Calculated properties

[r²SCAN] PtZrGe (001) surface (Pnma), 15.3 Å thick film: avg. NN distance rNN = 2.620 angstrom, slab thickness between the outermost nuclei = 14.02 angstrom, minimum distance between any two atoms = 2.520 angstrom